Simulation summary

## Ge3 Mo1 N3 [P21/c]
DFT-r2SCAN results
density: 6.30 g/cm³
energy above competing phases: 76 meV/atom
cohesive energy: 4.70 eV/atom
states at Fermi level: 0.11 per eV per atom

## O5 Ru1 Sr3 [P4/nbm]
DFT-r2SCAN results
density: 5.58 g/cm³
energy above competing phases: 34 meV/atom
cohesive energy: 5.34 eV/atom
states at Fermi level: 0.19 per eV per atom

## Co2 La2 S5 [Pbam]
r2SCAN+rVV10 results
density: 4.90 g/cm³
cohesive energy: 5.16 eV/atom

## sellaite (MgF2)
DFT-r2SCAN results
density: 3.18 g/cm³
energy above competing phases: -3803 meV/atom
cohesive energy: 4.99 eV/atom
expt.: density = 3.15 g/cm³ (sellaite, 298 K), cohesive energy = 4.91 eV per atom (heats of formation)

## Ir1 O5 Ru1 [Pmn21]
r2SCAN+rVV10 results
density: 7.87 g/cm³
cohesive energy: 5.01 eV/atom
states at Fermi level: 0.304 per eV per atom

## C2 Mn2 Nb1 [P-3]
DFT-PBEsol results
density: 7.59 g/cm³
energy above competing phases: 318 meV/atom
states at Fermi level: 0.52 per eV per atom

## Fe1 Ge3 Mn3 [Pmma]
DFT-r2SCAN results
density: 7.08 g/cm³
energy above competing phases: 84 meV/atom
cohesive energy: 3.79 eV/atom
states at Fermi level: 0.45 per eV per atom

## Cd3Sb2S [P-6m2]
rev-vdW-DF2 results
density: 5.55 g/cm³
energy above competing phases: 147 meV/atom
states at Fermi level: 0.25 per eV per atom

## Ag5BiSeS3 [P21]
r2SCAN+rVV10 results
density: 7.52 g/cm³
energy above competing phases: 12 meV/atom
cohesive energy: 3.22 eV/atom
states at Fermi level: 0.01 per eV per atom

## beta-MgMoO4 [C2/m]
DFT-r2SCAN results
density: 3.81 g/cm³
energy above competing phases: -46 meV/atom
cohesive energy: 5.61 eV/atom

## V5Si3 [I4/mcm]
DFT-r2SCAN results
density: 5.41 g/cm³
energy above competing phases: 35 meV/atom
cohesive energy: 5.26 eV/atom
states at Fermi level: 0.51 per eV per atom
expt.: density = 5.3 g/cm³ (D8m)

## Mn1 Pd5 Pt3 [P31m]
DFT-r2SCAN results
density: 14.43 g/cm³
energy above competing phases: 15 meV/atom
cohesive energy: 4.73 eV/atom
states at Fermi level: 1.12 per eV per atom

## Bi3 In1 Mn1 Sc1 [P3m1]
r2SCAN+rVV10 results
density: 8.61 g/cm³
energy above competing phases: 28 meV/atom
states at Fermi level: 0.38 per eV per atom

## Ca1 Hf5 Pd1 [P1]
DFT-r2SCAN results
density: 10.53 g/cm³
energy above competing phases: 53 meV/atom
cohesive energy: 5.60 eV/atom
states at Fermi level: 0.76 per eV per atom

## Co1 Mn3 Ni2 [C2/m]
DFT-r2SCAN results
density: 7.80 g/cm³
energy above competing phases: 245 meV/atom
cohesive energy: 3.99 eV/atom
states at Fermi level: 0.44 per eV per atom

## MgTa2N4 [Cmcm]
DFT-r2SCAN results
density: 9.45 g/cm³
energy above competing phases: 89 meV/atom
cohesive energy: 6.46 eV/atom

## Ge1 O4 Tc1 [P2/c]
DFT-r2SCAN results
density: 6.46 g/cm³
energy above competing phases: 43 meV/atom
cohesive energy: 5.26 eV/atom

## Li23Mg6V3N16 [I-43m]
DFT-r2SCAN results
density: 2.39 g/cm³
energy above competing phases: 94 meV/atom
cohesive energy: 3.65 eV/atom
states at Fermi level: 0.20 per eV per atom

## Cu2NbO4F [C2]
DFT-r2SCAN results
density: 5.51 g/cm³
energy above competing phases: 89 meV/atom
cohesive energy: 5.15 eV/atom

## B1 Ba2 Cu1 O5 [P21/m], spin-unpolarized
DFT-r2SCAN results
density: 4.92 g/cm³
cohesive energy: 5.53 eV/atom

## Mg1 O3 Si1 [P21/c]
DFT-r2SCAN results
density: 3.03 g/cm³
energy above competing phases: 229 meV/atom
cohesive energy: 5.82 eV/atom
expt.: Mg1 O3 Si1 (enstatite, Pbca): density = 3.19 g/cm³ (initial density before shock)

## Al1 Ge2 Ni1 [R-3m]
DFT-r2SCAN results
density: 5.39 g/cm³
energy above competing phases: 149 meV/atom
cohesive energy: 4.19 eV/atom
states at Fermi level: 0.51 per eV per atom

## Be19 N10 O2 Si1 [P63/mmc]
SCAN results
density: 2.70 g/cm³

## Bi2TiTe5 [P-3], no spin
r2SCAN+rVV10 results
density: 6.79 g/cm³
cohesive energy: 3.27 eV/atom
states at Fermi level: 0.16 per eV per atom

## In2 N4 Zn3 [R3m]
DFT-r2SCAN results
density: 6.26 g/cm³
cohesive energy: 3.18 eV/atom
states at Fermi level: 0.035 per eV per atom

## Cu1 F2 Mg1 O1 [Cc]
DFT-r2SCAN results
density: 4.37 g/cm³
energy above competing phases: 241 meV/atom
cohesive energy: 4.41 eV/atom

## Mg5 Mn3 O8 [R-3m]
r2SCAN+U results
density: 4.32 g/cm³
energy above competing phases: 23 meV/atom

## chalcopyrite ZnSnP2
DFT-r2SCAN results
density: 4.52 g/cm³
energy above competing phases: -26 meV/atom
cohesive energy: 3.15 eV/atom
expt.: density = 4.527 g/cm³ (chalcopyrite, X-ray)

## Cr2S3 [Pbcn]
r2SCAN+rVV10 results
density: 4.04 g/cm³
cohesive energy: 4.37 eV/atom
expt.: Cr2S3 (phase not stated): density = 3.77 g/cm³ (292 K), cohesive energy = 4.05 eV per atom (heats of formation)

## Cr1 Hf3 N5 [P-1]
DFT-r2SCAN results
density: 10.05 g/cm³
energy above competing phases: 131 meV/atom
cohesive energy: 6.69 eV/atom

## Cr1 O7 Rb1 V2 [P2/c]
r2SCAN+U results
density: 4.23 g/cm³
energy above competing phases: 4 meV/atom

## Fe1 Mo1 Sr1 [P4/nmm]
DFT-r2SCAN results
density: 4.75 g/cm³
energy above competing phases: 93 meV/atom
cohesive energy: 3.94 eV/atom
states at Fermi level: 0.62 per eV per atom